Simulation summary

We ran PET-OMat-S (machine-learned potential) on MnPtTe2 (Pmma) (+2% axial strain along [100] at fixed cross-section) and found that its strain-induced change in total energy is 2.675 meV per atom and its σ_uniaxial (tensile > 0) is 1.942 GPa.
When HfMoO5 (C2/m) (-0.8% uniaxial strain along [100]) is calculated with PBEsol, the strain-induced change in total energy is 0.584 meV per atom and the σ_uniaxial (tensile > 0) is -1.591 GPa.